Simulation summary

Formula  Symmetry  Functional  Density [g/cm³]  Energy above competing phases [meV/atom]  Cohesive energy [eV/atom]  States at Fermi level [per eV per atom]
monoclinic Cu32 O1 Te24  #8  DFT (r2SCAN)  7.30  51  3.25  0.44